Computed values

DFT-r2SCAN predicts that an H atom (neighbours In at 1.81 Å (which has 4 O), Zn at 1.88 Å (3 O); nearest O at 2.62 and 2.70 Å) at an O vacancy holding two H (charge 0; as two H on metals; the missing O was bonded to 2 In and 2 Zn; nearest metals In at 2.0 Å, Zn at 2.2 Å, In at 2.3 Å, Zn at 2.5 Å and Zn at 3.5 Å) in low-density non-crystalline InGaZnO$_{4}$ (mass density 5.53 g/cm³) (remark: such values missed their lab check, which had only other elements; a learned potential made the glass) has a C_Q(²H) of 0.052 MHz and a quadrupolar asymmetry of 0.18.